Calculated properties

## rhombohedral Hg2Be3S4Se (R3m, no. 160)
TPSSh results
computed lowest direct bandgap: 0.169 eV

## orthorhombic La2PdZn (Amm2, no. 38)
PET-OMAD-S (machine-learned potential) results
remark: doubtful: it relaxed to a cell whose proportions differ from the given one's by over 8%
ΔE_f: -0.57 eV/atom

## trigonal Ba2ZnH6 (P-3m1, no. 164)
DSH results
computed VBM–CBM gap: 3.25 eV

## monoclinic MgCd4ZnO6 (Pm, no. 6)
r2SCAN results
volume: 18.0 Å³ per atom

## rhombohedral Zr2Pt2GeSi (R3m, no. 160)
HSE06 results
computed lowest direct bandgap: 2.116 eV

## tetragonal Ag2ZnHfTe4 (I-42m, no. 121)
HSE06 results
computed lowest direct bandgap: 1.690 eV
orientationally averaged effective hole mass (harmonic average): 0.828 m_e

## tetragonal Cu2InGaS4 (I-4, no. 82), +1.8% shear strain between [001] and [110]
HISS results
computed VBM–CBM gap: 2.37 eV

## monoclinic Ba2MgCdAu4Zn4 (C2/m, no. 12)
vdW-DF2 results
remark: doubtful: it includes the strain energy of another functional's geometry
ΔE_f: -0.51 eV/atom